Computed values

Within r2SCANh, CaMgVI₆ (P312, trigonal) ((0001) biaxial strain, ε = -1%) is found to have a maximum site-projected spin moment of 2.672 μB.
Within r2SCAN, Nb3Au (Cmmm) is found to have an electrical resistivity at 300 K of 18.8 μΩ cm.